{"formula": "a-InGaZnO4 (cooling rate 270 K/ps)", "case": "O atom (bonded to 2 Ga and 1 Zn; 3.69 Å from the defect) at interstitial H (charge +1; as a hydroxyl; nearest metals Ga at 2.6 Å, Zn at 2.7 Å, In at 2.7 Å, In at 3.0 Å and In at 3.0 Å)", "xc": "DFT-r2SCAN", "remark": "not checked against measurements; a learned potential made the glass; includes a lasting rearrangement of the glass; without the cell's charged background, about 0.2 eV higher per unit of positive charge; with the core hole its sign may differ", "initial-state O 1s binding-energy shift (relative to its element's mean in the defect-free film) [eV]": 0.26, "initial-state O 1s binding-energy shift (relative to the same atom without the defect) [eV]": 0.00}
{"formula": "the reaction Zn(C2H5)* + RuF5* → Zn(C2H5)F* + RuF4* on Ru(0001)", "xc": "optB88-vdW//rev-vdW-DF2", "remark": "the same calculation in rev-vdW-DF2 missed its lab check; further bonds break past the saddle", "activation barrier from the separately adsorbed reactants [eV]": 0.04}
{"formula": "gas-phase reaction TeHCl → TeCl + H", "xc": "a collision-limit estimate on ωB97M(2)//PBE0-D3(BJ)", "remark": "not checked against measurements; spin-orbit coupling is treated only roughly", "log10 of an upper bound on the high-pressure rate constant in s⁻¹ (200 °C)": -12.6, "log10 of an upper bound on the high-pressure rate constant in s⁻¹ (300 °C)": -7.7, "log10 of an upper bound on the high-pressure rate constant in s⁻¹ (400 °C)": -4.2}
{"formula": "the gas-phase reaction Al(CH3CH(CH2)CH3)2Br → Al(CH3CH(CH2)CH3)(CH3)Br + CH3CHCH2", "xc": "CCSD(T)//PBE0-D3(BJ)", "remark": "the same calculation in ωB97M-V missed its lab check on main-group barriers", "activation enthalpy at 298 K (one step) [kJ/mol]": 152.8}
{"formula": "clean (111) surface of iridium", "case": "surface Ir atom (bonded to 9 Ir, and to 2 Si of the adsorbate; 0.1 Å above the adsorbate-free surface's top heavy atom) beside reacted Si2H6 (split into H2Si2 (on Ir) and 4 × H (on Ir)), θ = 0.98 nm⁻²", "xc": "r2SCAN ΔSCF on r2SCAN+rVV10 geometries", "remark": "its lab check passed, but had no case like this; other products may be lower", "core-level Ir 4f7/2 binding energy (from the Fermi level, calibrated to one measured line) [eV]": 60.67, "core-level Ir 4f7/2 binding-energy shift (relative to the substrate's own line) [eV]": -0.13, "initial-state part of the Ir 4f7/2 shift (relative to the substrate's own line) [eV]": -0.36, "final-state (screening) part of the Ir 4f7/2 shift (relative to the substrate's own line) [eV]": 0.23}
{"formula": "β-Si3N4(0001) functionalized with NH2 at 6.0/nm² and NH at 6.0/nm²", "case": "band of the N-Si stretch of SiH3 bonded to N (mixed with the Si-N stretch of NH bonded to two Si; one mode per cell) at the reacting site after the step N-H* + SiH3(NiPr2) → N-SiH3* + HNiPr2, cell area 1.5 nm²", "xc": "DFT-PBEsol", "remark": "the product may have lower forms", "mean length of the stretching bonds [Å]": 1.716}
{"formula": "oxygen vacancy in 2:1:3 amorphous In-Ga-Zn oxide (In:Ga:Zn cation ratio)", "case": "independent structural model 5 with 162 atoms", "xc": "r2SCAN + transition-state theory", "remark": "a learned potential made the glass; not checked against measurements", "activation energy of the defect's diffusivity (charge +2, 100 to 400 °C) [eV]": 1.44, "log10 of the diffusivity's Arrhenius prefactor in cm²/s (charge +2, 100 to 400 °C)": -1.6}
{"formula": "polar orthorhombic (Pca21) Hf0.5Zr0.5O2 with Al on 6.25% of the cation sites and compensating vacancies on 1.56% of the O sites", "case": "(111) film at 0% biaxial strain, one quasi-random Hf15Zr15Al2O63 cell, single domain, axis 1 the long one and 3 along the polarization as counted from fluorite", "xc": "r2SCAN+rVV10", "clamped-ion piezoelectric constant e33 [C/m²]": 0.55, "internal-strain part of the piezoelectric constant e33 [C/m²]": -2.01, "clamped-ion elastic constant C33 [GPa]": 448}
{"formula": "amorphous SiO2 with a surface OH density of 4.1 nm⁻²", "case": "etch step (*O)Si(OH)3 + H2O(g) → *OH + Si(OH)4(g) (H2O breaking the last Si-O back bond; once the site has reacted with 2 H2O), reacting Si initially has O nearest neighbors at 1.61, 1.61, 1.63 and 1.65 Å and loses its bond to the one at 1.63 Å, 1.45 nm² cell", "xc": "HSE06-D3(BJ)//r2SCAN+rVV10 with a ωB97M-V cluster correction", "remark": "not checked against measurements; a better way to the gas may need less; one patch of a glass that a learned potential made; one site of one small amorphous model; the surface is metastable, as it has a lower form", "desorption energy of the gaseous product [eV]": 1.40}
{"formula": "VOCl3 adsorbed on bare Cu(111)", "case": "coverage 1.14 per nm², intact", "xc": "rev-vdW-DF2", "remark": "the same calculation in r2SCAN+rVV10 missed its lab check", "adsorption energy (negative if bound) [eV]": -1.11}
{"formula": "3C-SiC", "sg": "F-43m, #216", "case": "F on the C site (F_C), 3C polytype, charge +2, spin 1/2, about C3v symmetry, nucleus: Si with 1 F at 1.82 Å and 3 C at 1.83 Å, 3.54 Å from the atom with the most spin", "xc": "DD-PBE0 on HSE06 geometries", "remark": "probably depends on the cell's size; the isotropic part lacks core polarization", "isotropic ²⁹Si hyperfine coupling a [MHz]": -6.77, "axial ²⁹Si hyperfine coupling b (A∥ = a + 2b) [MHz]": -5.46}
{"formula": "clean NiSi(010) (Pnma setting, b the shortest axis)", "case": "F atom (bonded to C; one of 6 alike) of intact adsorbed hexafluorobutadiene, θ = 0.89 nm⁻²", "xc": "r2SCAN ΔSCF on r2SCAN+rVV10 geometries", "remark": "not checked against measurements; the thin slab distorts; the surface is metastable, as it has a lower form; at best metastable, as a reacted form is lower", "core-level F 1s binding-energy shift (relative to F bonded to C in gaseous C4F6, 1.31 Å from its heavy neighbour, after adding the adsorbate-free surface's work function) [eV]": -3.87, "initial-state part of the F 1s shift (relative to F bonded to C in gaseous C4F6, 1.31 Å from its heavy neighbour, after adding the adsorbate-free surface's work function) [eV]": -1.35, "final-state (screening) part of the F 1s shift (relative to F bonded to C in gaseous C4F6, 1.31 Å from its heavy neighbour, after adding the adsorbate-free surface's work function) [eV]": -2.52}
{"formula": "w-AlN", "case": "Ti-H pair (Ti_Al–H_i), charge 0, atom: Ti with 1 H at 1.72 Å and 4 N at 1.94 to 2.05 Å, part of the defect", "xc": "PBEsol ΔSCF on r2SCAN geometries", "remark": "such values missed their lab check, which had only other elements", "core-level Ti 2p binding-energy shift (relative to Ti on Al's site at charge +1) [eV]": -0.80}
{"formula": "bare Mo(110)", "case": "C atom (bonded to 2 H and 2 C; one of 2 alike) of intact adsorbed tricarbonyl(1,3-cyclohexadiene)ruthenium, coverage 0.89 per nm²", "xc": "r2SCAN ΔSCF on r2SCAN+rVV10 geometries", "remark": "its lab check passed, but had no case like this; a charge-transfer final state, so the main line may lie higher", "core-level C 1s binding energy (from the Fermi level, calibrated to one measured line) [eV]": 284.75}
{"formula": "gaseous NH2F", "xc": "PBE0-D3(BJ)", "dipole moment [D]": 2.22, "HOMO energy [eV]": -8.16, "calculated HOMO-LUMO gap [eV]": 7.85, "zero-point energy [kJ/mol]": 73.1, "standard entropy at 298 K [J/(mol K)]": 230, "harmonic wavenumber of the strongest infrared band [cm-1]": 1253}
{"formula": "bismuth on the boron site in freestanding monolayer h-BN", "xc": "DFT-HSE06", "remark": "depends on the cell's size; not checked against measurements", "formation energy when neutral (from solid Bi and α-B) [eV]": 5.55}